First-principles data

According to r2SCAN, averaged at 300 K, Tl2Ti4O9 [C2/m] has an average effective mass of holes of 4.09 m_0.

At the r2SCAN, averaged at 300 K level, rhombohedral double perovskite BiBa$_2$SbO$_6$ shows an average effective mass of holes of 0.81 m_0.

At the r2SCAN, averaged at 300 K level, Ga$_2$GeO$_5$ [C2/c, no. 15] shows an average effective mass of holes of 2.80 m_0.

At the r2SCAN+rVV10, averaged at 300 K level, K$_2$PdBr$_6$ (potassium hexabromopalladate(IV)) [R$\bar{3}$, no. 148] shows an average effective mass of holes of 1.677 m_0.